- Zr at the Σ11 (113)[1-10] symmetric tilt grain boundary of fcc Rh, substituting for Rh 2.3 Å from the boundary plane, one solute atom per 0.84 nm²: r²SCAN (remark: this method missed its lab check) solute binding energy relative to a substitutional site in bulk Rh, negative if bound -0.01 eV